r2SCAN + T-matrix and Boltzmann transport run on GaN (gallium nitride), Nb at the Ga position (Nb_Ga), q = +1, 1 unpaired spin, defect density 1e20 cm⁻³, without phonon-carrier scattering (remark: this method missed its lab check on dopants that give free carriers; leaves out scattering by the defect's spin or reorientation) finished: mean phonon-defect scattering rate from the mass change alone (1 THz) = 0.0052 ns⁻¹, mean phonon-defect scattering rate from the mass change alone (1.5 THz) = 0.028 ns⁻¹, mean phonon-defect scattering rate from the mass change alone (2 THz) = 0.10 ns⁻¹, mean phonon-defect scattering rate from the mass change alone (3 THz) = 0.76 ns⁻¹, mean phonon-defect scattering rate from the mass change alone (4 THz) = 5.9 ns⁻¹, mean phonon-defect scattering rate from the mass change alone (6 THz) = 9.2 ns⁻¹
PBEsol (partly with r2SCAN force constants) + T-matrix and Boltzmann transport run on AlSb (aluminum antimonide), La at the Al position (La_Al), neutral, off-site La, vacancy–interstitial-like, defect concentration 1×10²⁰ cm⁻³ (remark: the same calculation in r2SCAN missed its lab check) finished: mean phonon-defect scattering rate from the mass change alone (0.5 THz) = 0.080 ns⁻¹, mean phonon-defect scattering rate from the mass change alone (1 THz) = 3.0 ns⁻¹, mean phonon-defect scattering rate from the mass change alone (1.5 THz) = 51 ns⁻¹, mean phonon-defect scattering rate from the mass change alone (2 THz) = 22 ns⁻¹, mean phonon-defect scattering rate from the mass change alone (3 THz) = 6.2 ns⁻¹